Calculated properties

According to rev-vdW-DF2, SiCl$_3$CH$_2$CHCH$_2$ on Co/Si-terminated CoSi(100) (remark: this method missed its lab check on binding energies; an adsorbed state has a lower form, perhaps behind a barrier) has a harmonic ΔG$_{ads}$ at 200 °C, 10 Pa of -0.13 eV, a harmonic ΔG$_{ads}$ at 300 °C, 10 Pa of 0.18 eV and a harmonic ΔG$_{ads}$ at 400 °C, 10 Pa of 0.48 eV.
At the rev-vdW-DF2 level, cyclo-C(CCH)CHCHCHCHCH_ads at the Mo(110) surface (remark: this method missed its lab check on binding energies) shows a harmonic ΔG$_{ads}$ at 200 °C, 10 Pa of -4.18 eV, a harmonic ΔG$_{ads}$ at 300 °C, 10 Pa of -3.87 eV and a harmonic ΔG$_{ads}$ at 400 °C, 10 Pa of -3.56 eV.
According to optB88-vdW//rev-vdW-DF2, cyclo-CH$_2$CH$_2$CH$_2$CH$_2$CH$_2$_ads at the Ru(0001) surface (remark: the same calculation in rev-vdW-DF2 missed its lab check on binding energies) has a harmonic ΔG$_{ads}$ at 200 °C, 10 Pa of 0.45 eV, a harmonic ΔG$_{ads}$ at 300 °C, 10 Pa of 0.69 eV and a harmonic ΔG$_{ads}$ at 400 °C, 10 Pa of 0.93 eV.
At the r2SCAN+rVV10//rev-vdW-DF2 level, (CH3)3CNH2 adsorbed on Mo/Si-terminated tetragonal MoSi2(110) (remark: the same calculation in rev-vdW-DF2 missed its lab check on binding energies) shows a harmonic ΔG$_{ads}$ at 200 °C, 10 Pa of -0.10 eV, a harmonic ΔG$_{ads}$ at 300 °C, 10 Pa of 0.16 eV and a harmonic ΔG$_{ads}$ at 400 °C, 10 Pa of 0.42 eV.
According to r2SCAN+rVV10//rev-vdW-DF2, N$_2$ adsorbed on the W(110) surface (remark: the same calculation in rev-vdW-DF2 missed its lab check on binding energies) has a harmonic ΔG$_{ads}$ at 200 °C, 10 Pa of -0.87 eV, a harmonic ΔG$_{ads}$ at 300 °C, 10 Pa of -0.63 eV and a harmonic ΔG$_{ads}$ at 400 °C, 10 Pa of -0.39 eV.
According to RPBE//rev-vdW-DF2, PF$_3$ on Al/Ni-terminated NiAl(110) (remark: the same calculation in rev-vdW-DF2 missed its lab check on binding energies) has a harmonic ΔG$_{ads}$ at 200 °C, 10 Pa of 0.77 eV, a harmonic ΔG$_{ads}$ at 300 °C, 10 Pa of 1.01 eV and a harmonic ΔG$_{ads}$ at 400 °C, 10 Pa of 1.26 eV.
At the optB88-vdW//rev-vdW-DF2 level, CH$_3$CH(CH$_3$)OH adsorbed on the Rh(111) surface (remark: the same calculation in rev-vdW-DF2 missed its lab check on binding energies) shows a harmonic ΔG$_{ads}$ at 200 °C, 10 Pa of 0.33 eV, a harmonic ΔG$_{ads}$ at 300 °C, 10 Pa of 0.58 eV and a harmonic ΔG$_{ads}$ at 400 °C, 10 Pa of 0.82 eV.
At the optB88-vdW//rev-vdW-DF2 level, TiCpCl3 adsorbed on Al-terminated Al3Ti(110) (remark: the same calculation in rev-vdW-DF2 missed its lab check on binding energies) shows a harmonic ΔG$_{ads}$ at 200 °C, 10 Pa of 0.22 eV, a harmonic ΔG$_{ads}$ at 300 °C, 10 Pa of 0.48 eV and a harmonic ΔG$_{ads}$ at 400 °C, 10 Pa of 0.73 eV.
According to r2SCAN+rVV10//rev-vdW-DF2, surface-bound TiCl$_4$ on silicon-terminated C54-TiSi$_2$(111) (remark: the same calculation in rev-vdW-DF2 missed its lab check on binding energies) has a harmonic ΔG$_{ads}$ at 200 °C, 10 Pa of 0.48 eV, a harmonic ΔG$_{ads}$ at 300 °C, 10 Pa of 0.73 eV and a harmonic ΔG$_{ads}$ at 400 °C, 10 Pa of 0.97 eV.
According to rev-vdW-DF2, AlH(CH$_3$)Br on Al/Sc-terminated Al$_3$Sc(111) (remark: this method missed its lab check on binding energies; some starts fell apart, so it may be short-lived) has a harmonic ΔG$_{ads}$ at 200 °C, 10 Pa of -0.48 eV, a harmonic ΔG$_{ads}$ at 300 °C, 10 Pa of -0.22 eV and a harmonic ΔG$_{ads}$ at 400 °C, 10 Pa of 0.04 eV.
At the r2SCAN+rVV10//rev-vdW-DF2 level, CH3C(CH2)OH adsorbed on Ir(211) (remark: the same calculation in rev-vdW-DF2 missed its lab check on binding energies) shows a harmonic ΔG$_{ads}$ at 200 °C, 10 Pa of -1.10 eV, a harmonic ΔG$_{ads}$ at 300 °C, 10 Pa of -0.83 eV and a harmonic ΔG$_{ads}$ at 400 °C, 10 Pa of -0.55 eV.
According to r2SCAN+rVV10//rev-vdW-DF2, SiCl$_4$ adsorbed on the (010) surface of NiSi with mixed Ni/Si termination (lattice parameters b < a < c) (remark: the same calculation in rev-vdW-DF2 missed its lab check on binding energies) has a harmonic ΔG$_{ads}$ at 200 °C, 10 Pa of 0.71 eV, a harmonic ΔG$_{ads}$ at 300 °C, 10 Pa of 0.94 eV and a harmonic ΔG$_{ads}$ at 400 °C, 10 Pa of 1.17 eV.
According to r2SCAN+rVV10//rev-vdW-DF2, cyclo[C(CH2CH3)CH2CH2CH2CH] adsorbed on Al/Co-terminated CoAl(110) (remark: the same calculation in rev-vdW-DF2 missed its lab check on binding energies; the slab's lower magnetic state isn't used) has a harmonic ΔG$_{ads}$ at 200 °C, 10 Pa of 0.02 eV, a harmonic ΔG$_{ads}$ at 300 °C, 10 Pa of 0.31 eV and a harmonic ΔG$_{ads}$ at 400 °C, 10 Pa of 0.59 eV.
At the r2SCAN+rVV10//rev-vdW-DF2 level, HN(CH$_3$)$_2$ on Si-terminated TaSi$_2$(10$\bar{1}$2) (remark: the same calculation in rev-vdW-DF2 missed its lab check on binding energies) shows a harmonic ΔG$_{ads}$ at 200 °C, 10 Pa of -0.01 eV, a harmonic ΔG$_{ads}$ at 300 °C, 10 Pa of 0.24 eV and a harmonic ΔG$_{ads}$ at 400 °C, 10 Pa of 0.48 eV.
According to r2SCAN+rVV10//rev-vdW-DF2, cyclo[C(CH2)CHCHCHCH] adsorbed on Sc/Si-terminated ScSi(010) (axes c < a < b) (remark: the same calculation in rev-vdW-DF2 missed its lab check on binding energies) has a harmonic ΔG$_{ads}$ at 200 °C, 10 Pa of -2.04 eV, a harmonic ΔG$_{ads}$ at 300 °C, 10 Pa of -1.77 eV and a harmonic ΔG$_{ads}$ at 400 °C, 10 Pa of -1.50 eV.
According to r2SCAN+rVV10//rev-vdW-DF2, RhF5 adsorbed on Al/Rh-terminated RhAl(110) (remark: the same calculation in rev-vdW-DF2 missed its lab check on binding energies) has a harmonic ΔG$_{ads}$ at 200 °C, 10 Pa of -6.59 eV, a harmonic ΔG$_{ads}$ at 300 °C, 10 Pa of -6.34 eV and a harmonic ΔG$_{ads}$ at 400 °C, 10 Pa of -6.09 eV.
According to r2SCAN+rVV10//rev-vdW-DF2, adsorbed Cl atom on Ni(111) (remark: the same calculation in rev-vdW-DF2 missed its lab check on binding energies) has a harmonic ΔG$_{ads}$ at 200 °C, 10 Pa of -2.94 eV, a harmonic ΔG$_{ads}$ at 300 °C, 10 Pa of -2.73 eV and a harmonic ΔG$_{ads}$ at 400 °C, 10 Pa of -2.52 eV.